GeSi₅N₈ (R3̄m, No. 166), Ce substituting for Si (Ce_Si) (4-fold site), sublattice concentration 1/20 / DFT (PBE) / cell length a: 5.624 Å / c-axis lattice parameter: 13.87 Å / average distance from the impurity site to the 4 nearest atoms: 2.125 Å / change in cell volume per atom: 3.636 %